Computed values

* FeV2O6 (C2/m): HSE06 cell volume per atom 13.2 Å^3/atom
* Sc2SiS (I41/amd), temperature: 300, grain: 20: Boltzmann equation in r2SCAN+rVV10 (remark: without scattering by electrons; metallic, and in good metals electrons carry most of the heat; the lattice part leaves out scattering by electrons, so may be too high) κl,avg (300 K, phonon BTE, r2SCAN) 29.97 W/(m·K), r2SCAN BTE phonon thermal conductivity κph in the direction of poorest heat conduction at room temperature 22.91 W/(m·K), max/min LTC anisotropy at room temperature (DFT-r2SCAN + BTE) 1.46, average κ_lat (r2SCAN+vdW, 300 K, grain size 20 nm) 9.65 W/(m·K)
* Mg2Al2Se5 (P-3m1): PBEsol, with HSE06's band energies weighted hole mobility μ(m*_DOS/me)^(3/2) 31 cm² V⁻¹ s⁻¹, μh (basal plane) 35 cm² V⁻¹ s⁻¹
* thortveitite (Sc2Si2O7) (C2/m): r2SCAN ΔHf -3.44 eV per atom
* Sr2CaTi3O9 (P4/mmm): HSE06 calculated Eg^dir 3.80 eV, theoretical density 4.78 g/cc, formation energy with respect to competing phases 20 meV/atom
* MnTaO4 (P2/c), temperature: 300: r2SCAN (remark: without scattering by spins) highest principal lattice thermal conductivity (LTC) at room temperature from an r2SCAN phonon BTE calculation 10.57 W/(m·K), direction-averaged phonon thermal conductivity of the isotopically pure crystal at room temperature from the Boltzmann transport equation with r2SCAN 8.66 W/(m·K), κL along a at room temperature (BTE, r2SCAN) 9.12 W/(m·K), phonon thermal conductivity along b at room temperature from r²SCAN Boltzmann transport calculations 8.09 W/(m·K), c-axis lattice thermal conductivity at room temperature from the Boltzmann transport equation with r2SCAN 8.53 W/(m·K)
* CrSbS3 (Pnma): r2SCAN+rVV10 bulk modulus B0 49 GPa
* Ni3Ga (Pm-3m): r2SCAN cell volume per atom 11.1 Å^3/atom
* Hf2Ge (P63/mmc): r2SCAN+rVV10 shear modulus 69 GPa, tensile modulus 177 GPa
* Ti3Sn7O20 (Amm2), temperature: 300: HSE06 κL along the highest-κL direction (BTE, HSE06, 300 K) 7.18 W/(m·K), κL,avg (300 K, isotopically pure, BTE, HSE06) 6.74 W/(m·K), proportion of heat-carrying phonon scattering due to 4-phonon interactions at room temperature (Peierls-Boltzmann equation, HSE06 hybrid functional) 14.5 %, thermal-conductivity-weighted median phonon mean free path at room temperature from HSE06 BTE calculations 29.7 nm, κph(300 K) along a from HSE06 Boltzmann transport calculations 7.18 W/(m·K), BTE-calculated LTC along the b axis at room temperature using HSE06 6.89 W/(m·K)
* Nb4Ni5Sn5 (I-4): r2SCAN theoretical density 8.02 g/cc, formation energy with respect to competing phases -66 meV/atom, atomisation energy per atom 4.96 eV per atom
* ScAsS (Pnma), temperature: 300: Boltzmann equation in the hybrid HSE06 (remark: k-mesh untested) HSE06-BTE ⟨κl⟩ at room temperature 4.62 W/(m·K), lowest directional lattice thermal conductivity at room temperature from the Boltzmann transport equation with HSE06 2.09 W/(m·K), anisotropy factor κ_lat(max)/κ_lat(min) at room temperature from the BTE with the HSE06 hybrid functional 3.61